At the r²SCAN level, hexagonal molybdenum disilicide (+3% biaxial strain in (0001), no Poisson relaxation) shows an elastic strain energy of 34.43 meV per atom and an avg. in-plane stress (+ = tension) of 12.90 GPa.